First-principles data

Compound; System; Method; Remark; Result
the reactant complex of the gas-phase abstraction Co(tmeda)Cl2 + CH3 → Co(CH3N(CH2)CH2CH2N(CH3)CH3)Cl2 + CH4; "triplet; tmeda: tetramethylethylenediamine"; ωB97X-D3(BJ); spin-contaminated; "distance between the C and H atoms whose bond is broken in the reaction 1.10 Å; MBO(C–H) for the bond broken during the reaction 0.95; separation of the carbon and hydrogen atoms between which the reaction forms a bond 2.90 Å; Mayer bond order of the C–H bond formed in the reaction 0.00"
reactant complex of the gas-phase abstraction Ir(Me-amd)(CO)2 + NH2 → Ir(CH3NC(CH3)NCH2)(CO)2 + NH3; "doublet; Me-amd: N,N'-dimethylacetamidinate"; ωB97X-D3(BJ); -; "distance between the C and H atoms whose bond is broken in the reaction 1.10 Å; MBO(C–H) for the bond broken during the reaction 0.95; separation of the nitrogen and hydrogen atoms between which the reaction forms a bond 3.19 Å; Mayer bond order of the N–H bond formed in the reaction 0.00"
gas-phase abstraction reaction of F atoms with Ga(CH3)3 to give Ga(CH2)(CH3)2 and HF; -; ωB97X-D3(BJ); -; "C–H interatomic distance for the bond that reacts in the first reactant 1.10 Å; BO_Mayer(C–H) of the reacting bond in reactant 1 0.95; Ga Hirshfeld charge (first reactant) 0.52 e; partial charge on the reacting carbon atom of the first reactant (Hirshfeld) -0.29 e"
the gas-phase oxidative addition Mo(CH2CHCH2)Cp(CO) + CH4 → MoH(CH2CHCH2)(CH3)Cp(CO); -; ωB97X-D3(BJ); the path may end in a higher isomer of the product; "carbon–hydrogen distance across the broken bond in the product 3.56 Å; Mayer bond order (MBO) of the cleaved C–H bond in the product 0.00; distance between the newly bonded Mo and C atoms in the product 2.25 Å; Mayer bond index for the Mo-C bond formed in the product 0.96; distance between the newly bonded Mo and H atoms in the product 1.67 Å; Mayer bond index for the Mo-H bond formed in the product 0.74"
transition state of the gas-phase abstraction Ir(Me-amd)(CO)2 + Cl → Ir(CH3NC(CH3)NCH2)(CO)2 + HCl; "doublet path; Me-amd: N,N'-dimethylacetamidinate"; ωB97X-D3(BJ); -; "C-H distance (breaking bond) 1.20 Å; Mayer bond order for the C-H bond being cleaved 0.71; bond-forming Cl···H distance 1.85 Å; Mayer bond index for the forming Cl-H bond 0.29"